1. PtHfS4, 2D sheet: DFT-PBE electron affinity χ 5.13 eV
2. Sb2Te3, 2D sheet, -1% biaxial strain in its plane: HSE06@PBE electron affinity χ 3.98 eV
3. CdAs2SnS6, 2D sheet: hybrid DFT (HSE06) electron affinity χ 4.19 eV
4. ZrSSe, 2D sheet: DFT-PBE electron affinity χ 5.79 eV
5. BiSbS3, sheet, +1.5% uniaxial strain in its plane, at right angles to a shortest lattice vector: DFT (LDA) (remark: doubtful) electron affinity χ 5.36 eV
6. Bi2Sb2Te3Se3, 2D sheet, +0.8% biaxial strain in its plane: DFT-PBE electron affinity χ 4.95 eV
7. Bi2Se3, sheet: HSE06@PBE electron affinity χ 4.33 eV
8. GeBiSbSe4, sheet: DFT (r2SCAN) electron affinity χ 4.73 eV
9. BaSb2Te4, 2D sheet, on the lattice of PbSb2Te4: DFT-PBEsol electron affinity χ 4.36 eV
10. GeBi2Te4, 2D sheet, -1.6% biaxial strain in its plane: HSE06@PBE (remark: doubtful) electron affinity χ 4.24 eV
11. GeAsSe, 2D sheet, +3% biaxial strain in its plane: DFT (LDA) electron affinity χ 4.34 eV
12. SnGeS2Se2, sheet: RPBE (remark: doubtful) electron affinity χ 4.95 eV
13. MoS2, 2D sheet: BLYP electron affinity χ 4.34 eV
14. HfSeTe, sheet, +1.2% biaxial strain in its plane: RPBE electron affinity χ 4.53 eV
15. Ga5InTe5Se, 2D sheet, +0.75% biaxial strain in its plane: RPBE (remark: doubtful) electron affinity χ 3.91 eV
16. WSe2, sheet: rSCAN electron affinity χ 3.72 eV
17. Bi3AsSe6, 2D sheet, +2.4% uniaxial strain along a shortest lattice vector: DFT-PBE (remark: doubtful) electron affinity χ 5.28 eV
18. InSe, 2D sheet: PBE+D4 electron affinity χ 4.35 eV
19. Bi2GaSbTe6, sheet: DFT (r2SCAN) (remark: doubtful) electron affinity χ 4.75 eV
20. InSb3Se3Te3, 2D sheet: rVV10 (remark: doubtful) electron affinity χ 4.93 eV
21. PtSnS2Se2, 2D sheet, +0.5% uniaxial strain in its plane, at right angles to a shortest lattice vector: PBE0@PBE (remark: doubtful) electron affinity χ 4.04 eV
22. Sb6STe8, 2D sheet: AM05 electron affinity χ 4.33 eV
23. ScCl3, 2D sheet: DFT-PBEsol electron affinity χ 4.22 eV
24. Mo3WS8, sheet: HSE06@PBE electron affinity χ 3.84 eV
25. GeBiSbS4, 2D sheet, +4% uniaxial strain in its plane, at right angles to a shortest lattice vector: DFT (r2SCAN) (remark: doubtful) electron affinity χ 6.33 eV
26. Pt2Zr2Te3Se5, 2D sheet: hybrid DFT (HSE06) (remark: doubtful: the step to a band edge, which was taken from another method's bands, may not hold here) electron affinity χ 4.57 eV
27. AsSbSeTe2, 2D sheet: hybrid DFT (HSE06) (remark: doubtful) electron affinity χ 4.24 eV
28. GaAlIn2Se2Te2, 2D sheet: PBE+D3(BJ) (remark: doubtful) electron affinity χ 4.38 eV
29. Bi2Te3, 2D sheet, +2% biaxial strain in its plane: DFT (r2SCAN) electron affinity χ 4.58 eV
30. Sn2HfS5Se, 2D sheet: WC (remark: doubtful) electron affinity χ 5.63 eV
31. Sb3ScSe2Te4, sheet: DFT-PBE (remark: doubtful) electron affinity χ 4.03 eV
32. GaInSeTe2, 2D sheet, on the lattice of InSbSeTe2: DFT-PBE electron affinity χ 4.32 eV